- Ta$_2$ReRu (space group Fm$\bar{3}$m): DFT (PBE) average DOS within approximately ±0.2 eV of the Fermi level 0.669 states/eV per atom, mean Fermi velocity ⟨v$_F$⟩ 4.481 10⁵ m/s
- Cd5S3SeTe (space group R3m), (11-20) surface, 8.5 Å film: DFT (PBEsol) VBM depth below vacuum 5.7 eV
- ordered Sc$_{0.75}$Ga$_{0.25}$N (space group Pm$\bar{3}$m): DFT (PBEsol) theoretical band gap E$_g$ 0.0 eV
- TiMn$_2$B$_6$ (space group R$\bar{3}$m), neutral manganese vacancy (VMn), 36-atom cell, from the pure elements: DFT (PBE) defect formation energy 1.3 eV
- ScGaAl2N4 (space group P3m1), neutral Al-on-Ga antisite, 32-atom cell, from the pure elements: DFT (PBEsol) defect formation energy -1.8 eV
- In$_3$SbP$_2$ (space group I$\bar{4}$m2): PET-OMat-S (machine-learned potential) θ$_D$ from elastic constants 236.6 K
- (110) V$_2$N surface (space group I4$_1$/amd), 5.6 Å film: DFT (PBEsol) vacuum work function 3.7 eV
- CsLaNF (space group R3m): DFT (PBE) atomic volume 23 Å³/atom
- ordered Sn$_{0.25}$Ge$_{0.25}$Si$_{0.5}$O$_2$ (space group C2): DFT-LDA m$_e$* 0.54 m_e
- cubic SrTiO$_3$ (space group Pm$\bar{3}$m): DFT (PBE) unit-cell parameter a 3.942 Å, ρ$_{calc}$ 4.972 g/cm^3, average nearest-neighbor distance ⟨d$_{NN}$⟩ 2.134 Å, avg. distance from Ti to its 6 NNs 1.971 Å; vs measured: a = 3.897 Å (cubic perovskite), density 5.116 g/cm³ (perovskite, cubic, 298 K, X-ray)
- CaZrIn3Sn3 (space group P4mm), neutral Ca vacancy, 32-atom cell: DFT (PBE) average outward displacement of the defect's nearest neighbors -0.105 Å, maximum host-atom displacement Δr$_{max}$ 0.221 Å
- (11$\bar{2}$0) FePd surface (space group R$\bar{3}$m), 4.0 Å film: DFT (PBEsol) magnetic moment per atom 1.7 Bohr magnetons per atom